First-principles data

Compound  Symmetry  Theory  ΔHf [eV per atom]
C8H16Cl6O5Re2  P-1  r2SCAN+rVV10  -0.56
MnRhZnGa  F4̄3m, no. 216  r²SCAN  -0.43
ordered Mg₂In₂.₅Al₀.₅  P4/m, no. 83  r²SCAN  -0.07
Tl₂PbMgO₆  R3, no. 146  r²SCAN  -1.26
AgAlGeSe₄  I4̄, no. 82  r2SCAN+rVV10  -0.53
BaPdZnAl  R3m  r²SCAN  -0.52
Ni8B2As  C2/m  r²SCAN  -0.17
ScMn₄B₄  P4₂/n, no. 86  r²SCAN  -0.35
CrPTe  P2₁3, no. 198  r²SCAN  -0.35
WPt₅  P6̄2m, no. 189  r²SCAN  -0.18
NaTl₂YCl₆  P2₁/c, no. 14  r2SCAN+rVV10  -2.03
EuAcAl₃O₇  P2₁, no. 4  r²SCAN  -3.42